Simulation summary

Ga3Al2N4P [Cm] by TASK => hole effective mass (harmonic mean over directions) 0.386 m_e
PbSb2O6 (lead metaantimonate) [No. 12] by r²SCAN => hole effective mass (harmonic mean over directions) 1.198 m_e, Hill shear modulus 44.49 GPa, aggregate Young's modulus Y (VRH) 115.1 GPa, isotropic Poisson ratio (VRH) 0.293, vL (polycrystal) 4.792 km s⁻¹
Li2Al2SSe3 [No. 5] by r²SCAN (remark: doubtful) => hole effective mass (harmonic mean over directions) 0.665 m_e
Ba2LiO2Br [No. 166] by PBEsol (remark: doubtful) => hole effective mass (harmonic mean over directions) 1.817 m_e
Cs2TaOBrCl4 [No. 107] by PBEsol => hole effective mass (harmonic mean over directions) 1.220 m_e, frequency of the highest optical mode at Γ in the computed cell 908.0 cm-1, mixing energy relative to Cs2TaOCl5 and Cs2TaOBr5 in the I4mm structure -1.836 meV per atom
In2Ga2TeS5 [No. 8] by rVV10 => hole effective mass (harmonic mean over directions) 0.527 m_e, Hill shear modulus 17.62 GPa, aggregate Young's modulus Y (VRH) 45.34 GPa, frequency of the highest optical mode at Γ in the computed cell 358.4 cm-1, mixing energy relative to InGaTe3 and InGaS3 in the Cmc21 structure 12.44 meV per atom, isotropic Poisson ratio (VRH) 0.286
K2CdZnF6 [No. 225] by r²SCAN (remark: doubtful) => hole effective mass (harmonic mean over directions) 1.066 m_e
Ba4Au2AsP [No. 10] by PBEsol (remark: doubtful) => hole effective mass (harmonic mean over directions) 0.776 m_e
cubic perovskite cesium magnesium trichloride [No. 221] by PBEsol (remark: doubtful) => hole effective mass (harmonic mean over directions) 1.225 m_e
ScYN2 [No. 25] by TASK => hole effective mass (harmonic mean over directions) 0.383 m_e
ordered CdTe0.5Se0.5 [No. 115] by LDA => hole effective mass (harmonic mean over directions) 0.106 m_e, Hill shear modulus 15.31 GPa, aggregate Young's modulus Y (VRH) 41.80 GPa, frequency of the highest optical mode at Γ in the computed cell 181.5 cm-1, mixing energy relative to CdTe and CdSe in the F-43m structure 14.25 meV per atom, isotropic Poisson ratio (VRH) 0.365
Al4NP2As [No. 25] by HLE17 (remark: doubtful) => hole effective mass (harmonic mean over directions) 0.460 m_e
Pd2Cl5F3 [No. 8] by r²SCAN (remark: doubtful) => hole effective mass (harmonic mean over directions) 3.186 m_e
HfZrRh2As2 [No. 115] by BEEF-vdW => hole effective mass (harmonic mean over directions) 0.296 m_e, Hill shear modulus 53.30 GPa, aggregate Young's modulus Y (VRH) 142.3 GPa, c11 223.3 GPa, c12 91.26 GPa
ScInAl2N4 [No. 160] by r²SCAN => hole effective mass (harmonic mean over directions) 0.699 m_e
GaAl2BN4 [No. 82] by PBEsol => hole effective mass (harmonic mean over directions) 0.612 m_e, Hill shear modulus 144.0 GPa, aggregate Young's modulus Y (VRH) 357.6 GPa, c11 357.6 GPa, c12 162.3 GPa
LiGeNO [No. 59] by HSE06 (remark: doubtful) => hole effective mass (harmonic mean over directions) 0.732 m_e
Li3AgIn2Cl6 [No. 5] by PBEsol => hole effective mass (harmonic mean over directions) 0.919 m_e, frequency of the highest optical mode at Γ in the computed cell 344.0 cm-1
MgHgSi2As4 [I-4] by PBEsol => hole effective mass (harmonic mean over directions) 0.172 m_e, Hill shear modulus 29.52 GPa, aggregate Young's modulus Y (VRH) 76.92 GPa, c11 96.57 GPa, c12 50.69 GPa, c13 52.92 GPa
InGaTe2S [No. 8] by EV93 => hole effective mass (harmonic mean over directions) 0.419 m_e
Mg3CdZn2S6 [No. 156] by LDA => hole effective mass (harmonic mean over directions) 0.582 m_e
Ca3SbBr3 [Pm-3m] by MGGAC => hole effective mass (harmonic mean over directions) 0.442 m_e
Co4P4Se3S [No. 146] by optPBE-vdW => hole effective mass (harmonic mean over directions) 0.466 m_e, mixing energy relative to CoPS and CoPSe in the P213 structure 10.69 meV per atom
Li4AuNI2 [No. 71] by PBEsol (remark: doubtful) => hole effective mass (harmonic mean over directions) 0.705 m_e